First-principles data

Within HSE06-D3(BJ)//r2SCAN+rVV10, the reaction O-H* + O-Ni(C5H5)* → (O)2Ni* + CpH (later ligand exchange; following O-H* + NiCp2 → O-Ni(C5H5)* + CpH; the grafted Ni is bonded to one O and one OH of the surface) on amorphous SiO2 with 4.1 OH per nm² (1.45 nm² cell) (remark: r2SCAN+rVV10 missed its lab check on barriers; a higher saddle may lie on the way; a lower path may exist; one patch of a glass that a learned potential made) is found to have an activation energy of 1.24 eV, a reverse activation energy from the adsorbed products of 0.54 eV and a maximum uphill energy along the full pathway through desorption, from any state to any later one of 1.93 eV.